Relaxed structures from a DFT study of these cases:
- a 2-atom Ir cluster on bare monoclinic WO3(001)
- a single Ir adatom on bare monoclinic WO3(001)
- a 3-atom Ir cluster on bare monoclinic WO3(001)
- a 4-atom Ir cluster on bare monoclinic WO3(001)
- a 5-atom Ir cluster on bare monoclinic WO3(001)
- a 6-atom Ir cluster on bare monoclinic WO3(001)

They can include metastable forms and reference structures, such as a clean host or a free molecule. Learned potentials proposed many of the starting structures, and made any amorphous part.

A slab (Ir2O96W32, net moment 1 μB), relaxed in r2SCAN+rVV10 with the first 64 atoms held:
130
Lattice="10.4162 0 0 -0.0416 10.4161 0 0 0 34.3" pbc="T T F"
O 4.424 1.112 2
O 9.318 1.441 2.007
O 9.612 6.32 2
O 4.089 6.649 2.007
W 4.149 1.048 3.661
W 9.276 1.123 3.662
O 8.126 4.812 3.746
O 2.88 4.854 3.699
W 4.048 6.331 3.662
W 9.336 6.256 3.661
O 2.897 10.02 3.746
O 8.067 10.062 3.699
O 2.665 2.281 3.782
O 5.56 5.126 3.781
O 7.852 7.489 3.782
O 0.332 10.335 3.781
O 7.857 2.3 4.171
O 0.109 2.528 4.24
O 5.28 2.56 4.194
O 0.368 5.108 4.168
O 2.628 7.508 4.171
O 5.297 7.736 4.24
O 0.051 7.768 4.194
O 5.555 10.316 4.168
W 1.564 3.659 4.407
W 6.673 3.763 4.408
W 6.751 8.867 4.407
W 1.444 8.971 4.408
O 9.296 0.739 5.964
O 3.805 1.02 5.976
O 4.067 5.947 5.964
O 8.992 6.228 5.976
O 1.916 3.687 6.095
O 6.723 4.072 6.104
O 7.103 8.895 6.095
O 1.494 9.28 6.104
W 4.214 0.994 7.665
W 9.344 1.102 7.664
O 0.459 2.131 7.727
O 5.624 2.179 7.666
O 8.207 2.538 7.728
O 0.05 4.708 7.725
W 9.402 6.202 7.665
W 4.115 6.31 7.664
O 5.646 7.339 7.727
O 0.395 7.387 7.666
O 2.978 7.746 7.728
O 5.237 9.916 7.725
O 3.039 2.491 8.233
O 5.211 4.751 8.222
O 2.626 5.152 8.223
O 8.226 7.699 8.233
O -0.018 9.959 8.222
O 7.813 10.36 8.223
W 1.601 3.622 8.293
W 6.707 3.694 8.293
O 7.883 5.107 8.284
W 6.788 8.83 8.293
W 1.478 8.902 8.293
O 2.654 10.315 8.284
O 4.554 1.029 9.857
O 9.432 1.367 9.868
O 9.741 6.237 9.857
O 4.203 6.575 9.868
O 6.717 3.259 9.979
O 1.193 3.579 9.994
O 1.499 8.468 9.995
O 6.4 8.804 9.993
O 3.041 4.743 11.528
W 4.196 0.989 11.551
W 9.438 0.993 11.561
O 2.718 2.114 11.554
O 8.276 4.678 11.612
W 4.234 6.194 11.558
W 9.359 6.181 11.561
O 7.924 7.352 11.629
O 3.064 9.89 11.612
O 8.23 9.95 11.609
O 0.449 10.26 11.648
O 5.698 5.061 11.668
O 7.945 2.097 12.067
O 5.282 2.471 12.132
W 1.611 3.604 12.087
O 0.453 5.051 12.092
O 2.73 7.32 12.125
W 1.579 8.768 12.115
O 5.633 10.3 12.131
O 0.159 2.418 12.187
W 6.804 3.552 12.194
O 5.332 7.638 12.167
O 0.093 7.655 12.158
W 6.778 8.832 12.187
O 4.192 5.747 13.719
O 9.336 0.659 13.796
O 3.746 0.966 13.789
O 2.14 3.534 13.798
O 8.818 6.07 13.757
O 6.887 3.791 13.922
O 7.101 8.814 13.901
O 1.65 9.233 13.859
O 0.579 5.14 14.696
O 0.176 7.674 15.082
O 0.456 2.242 15.408
W 4.225 6.176 15.387
W 9.346 6.311 15.397
O 3.004 7.601 15.358
W 4.026 1.04 15.484
W 9.462 0.962 15.485
O 5.636 2.063 15.664
W 1.395 3.876 15.689
O 5.597 7.327 15.74
O 5.28 9.989 15.742
W 1.552 8.752 15.818
O 3.025 2.437 16.029
O 5.311 4.731 15.999
O 8.456 2.522 16.135
O 8.231 7.624 16.088
O 7.945 10.365 16.058
O 7.911 5.036 16.167
W 6.728 8.893 16.187
O 0.159 10.123 16.156
O 2.762 10.161 16.197
W 6.676 3.503 16.253
O 2.849 5.186 16.303
Ir 9.592 4.296 16.95
O 1.334 7.77 17.323
Ir 1.092 5.803 17.461
O 0.987 3.791 17.639
O 6.555 3.317 17.932
O 6.545 8.844 17.865

A slab (Ir2O96W32, net moment 0.8 μB), relaxed in PBEsol with the first 64 atoms held:
130
Lattice="10.4162 0 0 -0.0416 10.4161 0 0 0 34.3" pbc="T T F"
O 4.424 1.112 2
O 9.318 1.441 2.007
O 9.612 6.32 2
O 4.089 6.649 2.007
W 4.149 1.048 3.661
W 9.276 1.123 3.662
O 8.126 4.812 3.746
O 2.88 4.854 3.699
W 4.048 6.331 3.662
W 9.336 6.256 3.661
O 2.897 10.02 3.746
O 8.067 10.062 3.699
O 2.665 2.281 3.782
O 5.56 5.126 3.781
O 7.852 7.489 3.782
O 0.332 10.335 3.781
O 7.857 2.3 4.171
O 0.109 2.528 4.24
O 5.28 2.56 4.194
O 0.368 5.108 4.168
O 2.628 7.508 4.171
O 5.297 7.736 4.24
O 0.051 7.768 4.194
O 5.555 10.316 4.168
W 1.564 3.659 4.407
W 6.673 3.763 4.408
W 6.751 8.867 4.407
W 1.444 8.971 4.408
O 9.296 0.739 5.964
O 3.805 1.02 5.976
O 4.067 5.947 5.964
O 8.992 6.228 5.976
O 1.916 3.687 6.095
O 6.723 4.072 6.104
O 7.103 8.895 6.095
O 1.494 9.28 6.104
W 4.214 0.994 7.665
W 9.344 1.102 7.664
O 0.459 2.131 7.727
O 5.624 2.179 7.666
O 8.207 2.538 7.728
O 0.05 4.708 7.725
W 9.402 6.202 7.665
W 4.115 6.31 7.664
O 5.646 7.339 7.727
O 0.395 7.387 7.666
O 2.978 7.746 7.728
O 5.237 9.916 7.725
O 3.039 2.491 8.233
O 5.211 4.751 8.222
O 2.626 5.152 8.223
O 8.226 7.699 8.233
O -0.018 9.959 8.222
O 7.813 10.36 8.223
W 1.601 3.622 8.293
W 6.707 3.694 8.293
O 7.883 5.107 8.284
W 6.788 8.83 8.293
W 1.478 8.902 8.293
O 2.654 10.315 8.284
O 4.554 1.029 9.857
O 9.432 1.367 9.868
O 9.741 6.237 9.857
O 4.203 6.575 9.868
O 6.711 3.29 9.993
O 1.218 3.577 10.007
O 1.495 8.5 10.011
O 6.429 8.801 10.006
W 4.236 0.982 11.565
W 9.411 1.034 11.576
O 2.739 2.121 11.589
O 8.26 4.704 11.637
O 3.039 4.759 11.56
W 4.208 6.233 11.575
W 9.396 6.171 11.578
O 3.058 9.913 11.639
O 8.233 9.97 11.649
O 5.678 5.077 11.726
O 7.95 7.368 11.677
O 0.436 10.276 11.695
O 7.945 2.131 12.049
O 5.292 2.474 12.129
W 1.64 3.586 12.09
O 0.454 5.045 12.09
O 2.736 7.349 12.11
W 1.564 8.813 12.114
O 5.644 10.299 12.112
O 0.165 2.425 12.184
W 6.785 3.596 12.209
O 5.34 7.649 12.159
O 0.111 7.655 12.16
W 6.806 8.815 12.2
O 9.308 0.736 13.825
O 3.814 0.975 13.816
O 2.128 3.537 13.82
O 4.167 5.81 13.751
O 8.867 6.071 13.77
O 6.88 3.776 13.95
O 7.068 8.824 13.931
O 1.659 9.235 13.883
O 0.598 5.15 14.713
O 0.165 7.713 15.085
W 4.205 6.211 15.431
W 9.374 6.325 15.423
O 3 7.638 15.416
W 9.44 0.994 15.526
W 4.044 1.058 15.525
O 0.449 2.267 15.455
W 1.409 3.876 15.709
O 5.637 2.088 15.762
O 5.585 7.352 15.814
W 1.539 8.795 15.822
O 5.286 10.016 15.816
O 3.02 2.469 16.032
O 5.316 4.762 16.017
O 8.228 7.632 16.101
O 7.944 10.377 16.085
O 8.469 2.554 16.22
O 7.932 5.053 16.181
W 6.732 8.893 16.23
O 0.159 10.157 16.174
O 2.76 10.197 16.22
W 6.675 3.547 16.306
O 2.849 5.214 16.366
Ir 9.599 4.311 16.979
O 1.293 7.776 17.328
Ir 1.071 5.843 17.431
O 0.995 3.844 17.67
O 6.583 8.852 17.919
O 6.559 3.404 17.997

A slab (Ir2O96W32, net moment 0.8 μB), relaxed in rev-vdW-DF2 with the first 64 atoms held:
130
Lattice="10.4162 0 0 -0.0416 10.4161 0 0 0 34.3" pbc="T T F"
O 4.424 1.112 2
O 9.318 1.441 2.007
O 9.612 6.32 2
O 4.089 6.649 2.007
W 4.149 1.048 3.661
W 9.276 1.123 3.662
O 8.126 4.812 3.746
O 2.88 4.854 3.699
W 4.048 6.331 3.662
W 9.336 6.256 3.661
O 2.897 10.02 3.746
O 8.067 10.062 3.699
O 2.665 2.281 3.782
O 5.56 5.126 3.781
O 7.852 7.489 3.782
O 0.332 10.335 3.781
O 7.857 2.3 4.171
O 0.109 2.528 4.24
O 5.28 2.56 4.194
O 0.368 5.108 4.168
O 2.628 7.508 4.171
O 5.297 7.736 4.24
O 0.051 7.768 4.194
O 5.555 10.316 4.168
W 1.564 3.659 4.407
W 6.673 3.763 4.408
W 6.751 8.867 4.407
W 1.444 8.971 4.408
O 9.296 0.739 5.964
O 3.805 1.02 5.976
O 4.067 5.947 5.964
O 8.992 6.228 5.976
O 1.916 3.687 6.095
O 6.723 4.072 6.104
O 7.103 8.895 6.095
O 1.494 9.28 6.104
W 4.214 0.994 7.665
W 9.344 1.102 7.664
O 0.459 2.131 7.727
O 5.624 2.179 7.666
O 8.207 2.538 7.728
O 0.05 4.708 7.725
W 9.402 6.202 7.665
W 4.115 6.31 7.664
O 5.646 7.339 7.727
O 0.395 7.387 7.666
O 2.978 7.746 7.728
O 5.237 9.916 7.725
O 3.039 2.491 8.233
O 5.211 4.751 8.222
O 2.626 5.152 8.223
O 8.226 7.699 8.233
O -0.018 9.959 8.222
O 7.813 10.36 8.223
W 1.601 3.622 8.293
W 6.707 3.694 8.293
O 7.883 5.107 8.284
W 6.788 8.83 8.293
W 1.478 8.902 8.293
O 2.654 10.315 8.284
O 4.554 1.029 9.857
O 9.432 1.367 9.868
O 9.741 6.237 9.857
O 4.203 6.575 9.868
O 6.713 3.262 9.994
O 1.194 3.575 10.009
O 1.493 8.473 10.011
O 6.404 8.798 10.008
O 3.072 4.708 11.54
W 4.222 0.973 11.569
W 9.421 1.005 11.576
O 2.696 2.071 11.586
O 8.308 4.645 11.64
W 4.22 6.206 11.576
W 9.384 6.163 11.578
O 3.099 9.856 11.64
O 8.267 9.915 11.629
O 5.725 5.092 11.705
O 7.906 7.312 11.667
O 0.477 10.292 11.684
O 7.912 2.066 12.078
W 1.63 3.581 12.113
O 0.486 5.073 12.12
O 2.703 7.289 12.143
W 1.57 8.784 12.14
O 5.675 10.323 12.147
O 0.129 2.439 12.221
O 5.253 2.495 12.158
W 6.795 3.567 12.226
O 0.068 7.675 12.186
O 5.305 7.662 12.201
W 6.798 8.808 12.221
O 3.769 0.943 13.836
O 2.153 3.52 13.837
O 4.189 5.733 13.756
O 8.803 6.043 13.822
O 9.311 0.659 13.851
O 7.112 8.802 13.946
O 1.655 9.234 13.902
O 6.899 3.783 13.965
O 0.573 5.101 14.756
O 0.189 7.651 15.114
W 4.226 6.166 15.436
O 3.024 7.605 15.409
W 4.048 1.02 15.543
O 0.47 2.216 15.468
W 9.357 6.286 15.463
W 9.446 0.948 15.552
O 5.668 2.032 15.729
W 1.416 3.839 15.755
O 5.628 7.293 15.807
O 5.274 9.954 15.817
W 1.552 8.749 15.865
O 3.047 2.441 16.084
O 5.313 4.704 16.059
O 7.929 10.356 16.147
O 8.472 2.52 16.233
O 8.256 7.619 16.179
O 0.146 10.1 16.224
O 7.921 5.027 16.281
W 6.733 8.86 16.285
O 2.757 10.165 16.271
W 6.677 3.49 16.356
O 2.862 5.18 16.382
Ir 9.61 4.274 17.059
O 1.33 7.743 17.381
Ir 1.11 5.791 17.525
O 1.02 3.77 17.726
O 6.526 3.295 18.045
O 6.533 8.816 17.975

A slab (Ir2O96W32, net moment 1.6 μB), relaxed in PBEsol with the first 64 atoms held:
130
Lattice="10.4162 0 0 -0.0416 10.4161 0 0 0 34.3" pbc="T T F"
O 4.424 1.112 2
O 9.318 1.441 2.007
O 9.612 6.32 2
O 4.089 6.649 2.007
W 4.149 1.048 3.661
W 9.276 1.123 3.662
O 8.126 4.812 3.746
O 2.88 4.854 3.699
W 4.048 6.331 3.662
W 9.336 6.256 3.661
O 2.897 10.02 3.746
O 8.067 10.062 3.699
O 2.665 2.281 3.782
O 5.56 5.126 3.781
O 7.852 7.489 3.782
O 0.332 10.335 3.781
O 7.857 2.3 4.171
O 0.109 2.528 4.24
O 5.28 2.56 4.194
O 0.368 5.108 4.168
O 2.628 7.508 4.171
O 5.297 7.736 4.24
O 0.051 7.768 4.194
O 5.555 10.316 4.168
W 1.564 3.659 4.407
W 6.673 3.763 4.408
W 6.751 8.867 4.407
W 1.444 8.971 4.408
O 9.296 0.739 5.964
O 3.805 1.02 5.976
O 4.067 5.947 5.964
O 8.992 6.228 5.976
O 1.916 3.687 6.095
O 6.723 4.072 6.104
O 7.103 8.895 6.095
O 1.494 9.28 6.104
W 4.214 0.994 7.665
W 9.344 1.102 7.664
O 0.459 2.131 7.727
O 5.624 2.179 7.666
O 8.207 2.538 7.728
O 0.05 4.708 7.725
W 9.402 6.202 7.665
W 4.115 6.31 7.664
O 5.646 7.339 7.727
O 0.395 7.387 7.666
O 2.978 7.746 7.728
O 5.237 9.916 7.725
O 3.039 2.491 8.233
O 5.211 4.751 8.222
O 2.626 5.152 8.223
O 8.226 7.699 8.233
O -0.018 9.959 8.222
O 7.813 10.36 8.223
W 1.601 3.622 8.293
W 6.707 3.694 8.293
O 7.883 5.107 8.284
W 6.788 8.83 8.293
W 1.478 8.902 8.293
O 2.654 10.315 8.284
O 4.554 1.029 9.857
O 9.432 1.367 9.868
O 9.741 6.237 9.857
O 4.203 6.575 9.868
O 6.741 3.291 9.998
O 1.221 3.6 10.005
O 1.514 8.524 10.02
O 6.436 8.803 10.028
W 4.22 1.041 11.57
W 9.431 1.02 11.572
O 2.732 2.151 11.625
O 3.037 4.748 11.585
W 4.204 6.193 11.564
W 9.418 6.212 11.564
O 8.234 9.954 11.639
O 8.302 4.715 11.665
O 5.698 5.078 11.67
O 7.931 7.356 11.672
O 3.06 9.929 11.721
O 0.463 10.286 11.725
O 7.959 2.121 12.083
O 0.139 2.45 12.15
O 5.319 2.485 12.108
O 0.459 5.107 12.13
O 2.735 7.334 12.098
O 0.093 7.692 12.116
W 6.773 8.819 12.122
O 5.647 10.295 12.122
W 1.597 3.615 12.173
W 6.831 3.612 12.183
O 5.335 7.647 12.168
W 1.597 8.808 12.154
O 4.191 5.745 13.719
O 9.426 0.695 13.757
O 3.83 1.044 13.75
O 9.007 6.165 13.786
O 1.94 3.585 13.89
O 6.89 3.886 13.912
O 7.122 8.783 13.921
O 1.617 9.028 13.966
W 4.196 1.12 15.446
W 4.243 6.073 15.412
W 9.481 0.949 15.458
W 9.348 6.09 15.469
O 5.355 9.943 15.476
O 5.688 2.147 15.62
O 0.167 4.736 15.642
O 5.676 7.258 15.573
O 3.047 7.505 15.628
O 0.483 2.117 15.733
O 8.314 2.371 15.81
O 0.353 7.299 15.76
W 6.906 8.727 15.911
W 1.56 8.688 15.959
O 0.165 9.973 16.028
O 8.028 10.217 16.035
O 5.387 4.736 16.102
O 2.828 5.028 16.115
O 2.891 10.165 16.105
O 3.099 2.396 16.153
W 1.594 3.605 16.228
O 8.274 7.545 16.186
W 6.858 3.542 16.272
O 8.065 5.003 16.256
Ir 4.451 9.61 17.291
O 6.246 8.923 17.622
O 1.683 8.578 17.799
O 6.784 3.231 17.936
O 1.301 3.62 17.899
Ir 3 9.131 18.977

A slab (Ir2O96W32, net moment 1.4 μB), relaxed in rev-vdW-DF2 with the first 64 atoms held:
130
Lattice="10.4162 0 0 -0.0416 10.4161 0 0 0 34.3" pbc="T T F"
O 4.424 1.112 2
O 9.318 1.441 2.007
O 9.612 6.32 2
O 4.089 6.649 2.007
W 4.149 1.048 3.661
W 9.276 1.123 3.662
O 8.126 4.812 3.746
O 2.88 4.854 3.699
W 4.048 6.331 3.662
W 9.336 6.256 3.661
O 2.897 10.02 3.746
O 8.067 10.062 3.699
O 2.665 2.281 3.782
O 5.56 5.126 3.781
O 7.852 7.489 3.782
O 0.332 10.335 3.781
O 7.857 2.3 4.171
O 0.109 2.528 4.24
O 5.28 2.56 4.194
O 0.368 5.108 4.168
O 2.628 7.508 4.171
O 5.297 7.736 4.24
O 0.051 7.768 4.194
O 5.555 10.316 4.168
W 1.564 3.659 4.407
W 6.673 3.763 4.408
W 6.751 8.867 4.407
W 1.444 8.971 4.408
O 9.296 0.739 5.964
O 3.805 1.02 5.976
O 4.067 5.947 5.964
O 8.992 6.228 5.976
O 1.916 3.687 6.095
O 6.723 4.072 6.104
O 7.103 8.895 6.095
O 1.494 9.28 6.104
W 4.214 0.994 7.665
W 9.344 1.102 7.664
O 0.459 2.131 7.727
O 5.624 2.179 7.666
O 8.207 2.538 7.728
O 0.05 4.708 7.725
W 9.402 6.202 7.665
W 4.115 6.31 7.664
O 5.646 7.339 7.727
O 0.395 7.387 7.666
O 2.978 7.746 7.728
O 5.237 9.916 7.725
O 3.039 2.491 8.233
O 5.211 4.751 8.222
O 2.626 5.152 8.223
O 8.226 7.699 8.233
O -0.018 9.959 8.222
O 7.813 10.36 8.223
W 1.601 3.622 8.293
W 6.707 3.694 8.293
O 7.883 5.107 8.284
W 6.788 8.83 8.293
W 1.478 8.902 8.293
O 2.654 10.315 8.284
O 4.554 1.029 9.857
O 9.432 1.367 9.868
O 9.741 6.237 9.857
O 4.203 6.575 9.868
O 6.74 3.257 9.998
O 1.192 3.599 10.007
O 1.514 8.489 10.019
O 6.407 8.8 10.03
W 4.201 1.032 11.572
W 9.445 0.987 11.572
O 2.686 2.099 11.605
O 3.065 4.698 11.56
O 5.739 5.088 11.646
W 4.219 6.161 11.563
W 9.402 6.204 11.567
O 8.263 9.902 11.613
O 8.343 4.654 11.654
O 7.887 7.302 11.659
O 3.101 9.87 11.709
O 0.505 10.299 11.696
O 7.928 2.055 12.123
O 5.277 2.503 12.137
O 2.705 7.273 12.135
O 0.053 7.711 12.142
W 6.762 8.815 12.143
O 0.103 2.461 12.192
W 1.585 3.61 12.185
W 6.843 3.578 12.194
O 0.486 5.129 12.167
O 5.302 7.657 12.206
W 1.608 8.776 12.171
O 5.675 10.317 12.156
O 4.214 5.663 13.731
O 9.451 0.592 13.765
O 3.771 1.005 13.768
O 8.954 6.128 13.806
O 1.988 3.563 13.895
O 6.902 3.904 13.919
O 7.157 8.769 13.934
O 1.625 9.046 13.976
W 4.264 6.029 15.423
W 9.506 0.901 15.465
W 4.21 1.085 15.451
O 5.74 2.081 15.549
W 9.354 6.045 15.482
O 5.324 9.877 15.498
O 0.145 4.649 15.621
O 5.73 7.189 15.578
O 3.099 7.505 15.599
O 0.557 2.031 15.713
O 0.404 7.224 15.711
O 8.376 2.376 15.77
W 6.923 8.696 15.945
W 1.581 8.646 15.985
O 5.369 4.662 16.143
O 2.804 5.035 16.147
O 0.139 9.895 16.083
O 8.001 10.23 16.07
O 3.169 2.403 16.199
W 1.612 3.563 16.245
O 8.328 7.547 16.22
O 2.866 10.166 16.16
W 6.875 3.489 16.276
O 8.052 4.989 16.316
Ir 4.435 9.579 17.355
O 6.248 8.869 17.654
O 1.682 8.476 17.825
O 6.796 3.101 17.931
O 1.276 3.571 17.915
Ir 2.973 9.067 19.045

A slab (Ir3O96W32, net moment 1.1 μB), relaxed in r2SCAN+rVV10 with the first 64 atoms held:
131
Lattice="10.4162 0 0 -0.0416 10.4161 0 0 0 34.3" pbc="T T F"
O 4.424 1.112 2
O 9.318 1.441 2.007
O 9.612 6.32 2
O 4.089 6.649 2.007
W 4.149 1.048 3.661
W 9.276 1.123 3.662
O 8.126 4.812 3.746
O 2.88 4.854 3.699
W 4.048 6.331 3.662
W 9.336 6.256 3.661
O 2.897 10.02 3.746
O 8.067 10.062 3.699
O 2.665 2.281 3.782
O 5.56 5.126 3.781
O 7.852 7.489 3.782
O 0.332 10.335 3.781
O 7.857 2.3 4.171
O 0.109 2.528 4.24
O 5.28 2.56 4.194
O 0.368 5.108 4.168
O 2.628 7.508 4.171
O 5.297 7.736 4.24
O 0.051 7.768 4.194
O 5.555 10.316 4.168
W 1.564 3.659 4.407
W 6.673 3.763 4.408
W 6.751 8.867 4.407
W 1.444 8.971 4.408
O 9.296 0.739 5.964
O 3.805 1.02 5.976
O 4.067 5.947 5.964
O 8.992 6.228 5.976
O 1.916 3.687 6.095
O 6.723 4.072 6.104
O 7.103 8.895 6.095
O 1.494 9.28 6.104
W 4.214 0.994 7.665
W 9.344 1.102 7.664
O 0.459 2.131 7.727
O 5.624 2.179 7.666
O 8.207 2.538 7.728
O 0.05 4.708 7.725
W 9.402 6.202 7.665
W 4.115 6.31 7.664
O 5.646 7.339 7.727
O 0.395 7.387 7.666
O 2.978 7.746 7.728
O 5.237 9.916 7.725
O 3.039 2.491 8.233
O 5.211 4.751 8.222
O 2.626 5.152 8.223
O 8.226 7.699 8.233
O -0.018 9.959 8.222
O 7.813 10.36 8.223
W 1.601 3.622 8.293
W 6.707 3.694 8.293
O 7.883 5.107 8.284
W 6.788 8.83 8.293
W 1.478 8.902 8.293
O 2.654 10.315 8.284
O 4.554 1.029 9.857
O 9.432 1.367 9.868
O 9.741 6.237 9.857
O 4.203 6.575 9.868
O 6.736 3.267 9.981
O 1.213 3.591 9.997
O 1.502 8.487 9.987
O 6.388 8.79 9.988
W 9.441 0.913 11.546
W 9.332 6.194 11.549
O 8.264 9.907 11.514
W 4.156 0.989 11.55
O 2.724 2.139 11.619
O 3.071 4.721 11.581
O 8.332 4.666 11.617
W 4.229 6.134 11.56
O 7.908 7.334 11.615
O 3.091 9.891 11.632
O 5.75 5.111 11.657
O 0.521 10.32 11.655
O 7.958 2.079 12.094
O 5.289 2.513 12.106
O 0.51 5.138 12.108
O 2.729 7.322 12.085
O 0.061 7.715 12.104
O 5.704 10.358 12.079
O 0.111 2.46 12.16
W 6.815 3.517 12.18
W 1.521 3.611 12.16
O 5.316 7.673 12.191
W 1.575 8.731 12.177
W 6.724 8.836 12.17
O 9.386 0.55 13.725
O 3.939 0.929 13.712
O 4.157 5.868 13.734
O 9.076 6.157 13.729
O 1.896 3.532 13.88
O 6.894 3.853 13.883
O 7.176 8.867 13.851
O 1.614 9.066 13.906
W 4.248 0.921 15.41
W 9.425 0.859 15.424
W 4.395 6.133 15.444
W 9.402 6.134 15.424
O 5.812 7.277 15.483
O 0.173 4.682 15.634
O 0.475 1.988 15.66
O 5.69 2.081 15.676
O 8.343 2.347 15.719
O 0.496 7.273 15.675
O 3.173 7.667 15.701
O 5.364 9.904 15.712
O 2.801 5.021 15.934
O 3.12 2.339 16.008
W 1.608 3.457 16.017
O 5.416 4.713 16.001
O 2.8 10.243 16.037
O 8.075 5.003 16.107
O 8.368 7.578 16.061
W 1.597 8.771 16.091
O 0.117 9.891 16.092
W 6.893 3.497 16.206
W 6.859 8.748 16.183
O 7.995 10.255 16.166
O 1.263 3.458 17.836
Ir 3.413 7.236 17.792
O 1.783 8.51 17.85
O 6.513 8.599 17.835
O 6.839 3.306 17.888
Ir 2.667 4.864 17.905
Ir 4.481 5.724 19.136

A slab (Ir3O96W32, net moment 0.9 μB), relaxed in r2SCAN+rVV10 with the first 64 atoms held:
131
Lattice="10.4162 0 0 -0.0416 10.4161 0 0 0 34.3" pbc="T T F"
O 4.424 1.112 2
O 9.318 1.441 2.007
O 9.612 6.32 2
O 4.089 6.649 2.007
W 4.149 1.048 3.661
W 9.276 1.123 3.662
O 8.126 4.812 3.746
O 2.88 4.854 3.699
W 4.048 6.331 3.662
W 9.336 6.256 3.661
O 2.897 10.02 3.746
O 8.067 10.062 3.699
O 2.665 2.281 3.782
O 5.56 5.126 3.781
O 7.852 7.489 3.782
O 0.332 10.335 3.781
O 7.857 2.3 4.171
O 0.109 2.528 4.24
O 5.28 2.56 4.194
O 0.368 5.108 4.168
O 2.628 7.508 4.171
O 5.297 7.736 4.24
O 0.051 7.768 4.194
O 5.555 10.316 4.168
W 1.564 3.659 4.407
W 6.673 3.763 4.408
W 6.751 8.867 4.407
W 1.444 8.971 4.408
O 9.296 0.739 5.964
O 3.805 1.02 5.976
O 4.067 5.947 5.964
O 8.992 6.228 5.976
O 1.916 3.687 6.095
O 6.723 4.072 6.104
O 7.103 8.895 6.095
O 1.494 9.28 6.104
W 4.214 0.994 7.665
W 9.344 1.102 7.664
O 0.459 2.131 7.727
O 5.624 2.179 7.666
O 8.207 2.538 7.728
O 0.05 4.708 7.725
W 9.402 6.202 7.665
W 4.115 6.31 7.664
O 5.646 7.339 7.727
O 0.395 7.387 7.666
O 2.978 7.746 7.728
O 5.237 9.916 7.725
O 3.039 2.491 8.233
O 5.211 4.751 8.222
O 2.626 5.152 8.223
O 8.226 7.699 8.233
O -0.018 9.959 8.222
O 7.813 10.36 8.223
W 1.601 3.622 8.293
W 6.707 3.694 8.293
O 7.883 5.107 8.284
W 6.788 8.83 8.293
W 1.478 8.902 8.293
O 2.654 10.315 8.284
O 4.554 1.029 9.857
O 9.432 1.367 9.868
O 9.741 6.237 9.857
O 4.203 6.575 9.868
O 6.733 3.273 9.986
O 1.23 3.599 9.996
O 1.498 8.467 9.978
O 6.404 8.811 9.992
W 4.144 0.972 11.549
W 4.236 6.138 11.549
W 9.474 0.937 11.568
O 2.726 2.127 11.647
O 3.098 4.7 11.567
O 8.327 4.68 11.637
O 5.764 5.113 11.634
W 9.334 6.203 11.551
O 7.906 7.348 11.609
O 3.101 9.862 11.587
O 8.274 9.939 11.619
O 0.531 10.321 11.653
O 7.961 2.116 12.097
O 0.135 2.498 12.137
O 5.286 2.504 12.111
O 0.525 5.162 12.089
O 2.72 7.275 12.072
O 0.049 7.723 12.117
O 5.292 7.683 12.135
O 5.696 10.36 12.104
W 6.798 3.517 12.172
W 1.544 3.646 12.169
W 1.587 8.714 12.168
W 6.717 8.833 12.171
O 9.505 0.769 13.746
O 3.872 0.858 13.73
O 4.234 5.842 13.72
O 9.087 6.133 13.727
O 1.931 3.642 13.889
O 6.813 3.867 13.901
O 7.068 8.739 13.869
O 1.703 9.039 13.869
W 4.161 0.897 15.431
W 4.262 6.106 15.426
W 9.368 6.138 15.43
W 9.492 0.778 15.501
O 5.699 2.038 15.594
O 0.501 7.189 15.638
O 0.658 1.99 15.665
O 8.375 2.432 15.679
O 0.124 4.65 15.76
O 5.715 7.221 15.759
O 3.164 7.595 15.753
O 5.3 9.886 15.778
O 7.934 10.212 15.84
O 0.103 9.752 15.863
O 3.203 2.411 15.989
W 6.785 3.513 16.041
O 7.969 5.021 16.019
O 8.354 7.575 16.049
W 1.672 3.596 16.069
O 5.281 4.684 16.055
O 2.766 5.099 16.052
O 2.741 10.243 16.119
W 1.641 8.647 16.174
W 6.798 8.736 16.186
Ir 8.274 2.173 17.738
Ir 0.299 1.782 17.767
O 1.51 3.432 17.85
O 6.74 3.411 17.88
O 1.54 8.469 17.854
O 6.725 8.813 17.878
Ir 9.257 0.501 19.038
